DFT results

Q: What does DFT (PBEsol) give for polar orthorhombic (Pca21) Hf0.5Zr0.5O2 with Al on 6.25% of the cation sites and compensating vacancies on 1.56% of the O sites ((111) film at 0% biaxial strain, one quasi-random Hf15Zr15Al2O63 cell, uniform polarization reversal with oxygen crossing the cation planes, through Pbcm) (remark: the same calculation in r2SCAN+rVV10 missed its lab check; real films switch at far lower fields)?
A: The forward intrinsic coercive field (maximum-slope estimate from the switching path) is 17.5 MV/cm and the backward intrinsic coercive field (maximum-slope estimate from the switching path) is 15.9 MV/cm.

Q: What does DFT (r2SCAN) give for wurtzite AlN with Ca on 8.33% of the cation sites and Si on 8.33% of the cation sites ((0001) film at +1% biaxial strain, one quasi-random Al40Ca4Si4N48 cell, uniform polarization reversal through the layered hexagonal structure) (remark: the same calculation in r2SCAN+rVV10 missed its lab check; real films switch at far lower fields)?
A: The forward intrinsic coercive field (maximum-slope estimate from the switching path) is 37.3 MV/cm and the backward intrinsic coercive field (maximum-slope estimate from the switching path) is 38.1 MV/cm.

Task: estimate the r2SCAN+rVV10 result for ZrO2:Sn (polar orthorhombic, Pca2_1) with Sn on 6.25% of cation sites and 3.12% of O sites vacant, the vacancies uncompensated (zero stress, single Zr30Sn2O62 SQS cell, homogeneous polarization switching with polar and spacer layers interchanged) (remark: this method missed its lab check; real films switch at far lower fields).
Answer: forward intrinsic coercive field (maximum-slope estimate from the switching path) 8.3 MV/cm and backward intrinsic coercive field (maximum-slope estimate from the switching path) 4.5 MV/cm

Task: estimate the DFT (r2SCAN) result for polar orthorhombic (Pca21) HfO2 with Y on 3.12% of the cation sites and F on 1.56% of the anion sites (stress-free, one quasi-random Hf31YO63F cell, uniform polarization reversal with the polar and spacer layers swapping roles) (remark: the same calculation in r2SCAN+rVV10 missed its lab check; another path to the same state is lower; real films switch at far lower fields).
Answer: forward intrinsic coercive field (maximum-slope estimate from the switching path) 17.8 MV/cm and backward intrinsic coercive field (maximum-slope estimate from the switching path) 14.9 MV/cm